DFT results

isolated slab with 8 metal-atom layers built from bulk P42/nmc HfO2 in the (100) orientation, hkl in the 3.6 × 3.6 × 5.2 Å cell setting, 3 H2O/37 Å² adsorbed on each face
functional: one-shot HSE06 on r2SCAN+rVV10 orbitals and geometries
remark: not checked against measurements; it may have no barrier to the lower form; some molecules are loosely bound and turn easily; sensitive to the arrangement of H; only metastable; the k-mesh can miss a band edge
E_vac − E_VBM averaged over both surfaces: 7.24 eV
EA (average of both surfaces): 1.12 eV
computed electronic band gap (counting any surface states): 6.11 eV

O2 adsorbed on a free monolayer of WSe2, coverage 0.66 per nm², intact
functional: r2SCAN+rVV10
substrate deformation energy E_def,sub: 0.00 eV
energy cost of distorting the adsorbate from its free geometry to its adsorbed geometry: 0.00 eV
E_int between the deformed adsorbate and surface: -0.11 eV
dispersion component of the adsorption energy from the nonlocal correlation functional: -0.08 eV
ΔZPVE upon adsorption: 0.01 eV
harmonic wavenumber of the highest-frequency adsorbate mode: 1619 cm⁻¹

H2 on H-precovered Ru(0001) (7.9 H/nm²), cell cross-section 1.02 nm^2
functional: optB88-vdW//rev-vdW-DF2
remark: the same calculation in rev-vdW-DF2 missed its lab check on clean surfaces; it may split as it lands
change in adsorption energy relative to the clean surface (positive = weaker binding): -0.01 eV

an O vacancy near the interface of SiO2 on Si0.75Ge0.25(001) strained to Si, 5.6 Å into the amorphous SiO2 from interface 2, at a site bonded to 2 Si, Fermi level at the VBM of Si0.75Ge0.25, against O2 molecules
functional: r²SCAN
remark: one site in one model; not checked against measurements
formation energy, charge state 0: 5.85 eV

elementary step SiH3N(CH3)2* → SiH2N(CH3)2* + H* on the Si-terminated (011) surface of IrSi (axes b < a < c)
functional: optB88-vdW//rev-vdW-DF2
remark: the same calculation in rev-vdW-DF2 missed its lab check; a pose with a barely broken bond is lower; it probably has a faster way to split; the saddle is mainly another motion than the bond's breaking
activation barrier relative to the adsorbed reactant: 0.09 eV

reaction Ni(EtCp)2* → Ni(cyclo[C(CHCH3)CHCHCHCH])(EtCp)* + H* on Si-terminated NiSi2(111)
functional: optB88-vdW//rev-vdW-DF2
remark: the same calculation in rev-vdW-DF2 missed its lab check
activation barrier relative to the adsorbed reactant: 0.62 eV
transition-state energy relative to the gas-phase reactant: -1.03 eV

O-deficient orthorhombic Pca2_1 Hf0.5Zr0.5O2 with uncompensated vacancies on 3.12% of the O sites, (001) thin film under 0% biaxial strain, one quasirandom Hf16Zr16O62 supercell
functional: PBEsol
remark: not checked against measurements
tr(ε^S)/3 (static, relative): 24.1
through-thickness static dielectric constant at fixed strain: 24.4
direction-averaged optical permittivity: 5.81
static relative permittivity ε_r along the long axis a at constant strain: 21.6
ε_22^S (static): 26.4
κ along the polar axis c (static, fixed strain): 24.4

amorphous Si3N4 film surface with NH2 and NH site densities of 4.3 and 4.3 nm⁻², respectively, reaction [CHO2]* + HfCl4 → Cl* + [CHO2]HfCl3 at a full inhibitor layer of HCOOH (bound by HCOOH + NH2* → CHO2* + NH3; 4.3 per nm²), less one molecule per cell,, cell footprint 1.16 nm², gas pressure set to 10 Pa
functional: transition-state theory on r2SCAN+rVV10
remark: not checked against measurements; an unconfirmed saddle; its edge-sharing tetrahedra may be unusually reactive; one patch of a glass that a learned potential made; the slab has a lower form; with estimated vibrations
log10 of the site-normalised net rate (s⁻¹) at 150 °C, parallel reactions not considered: -3.9
log10 of the site-normalised net rate (s⁻¹) at 250 °C, parallel reactions not considered: -0.3
log10 of the site-normalised net rate (s⁻¹) at 350 °C, parallel reactions not considered: 1.1